Computed values

optB88-vdW gives CB4Cl6O [R3m] (at 1.5 GPa) (remark: doubtful) an electron band mass of 2.01 m_e.

DFT (r2SCAN) gives tetragonal CsNaMg2P2 [P4mm] an electron band mass of 0.24 m_e.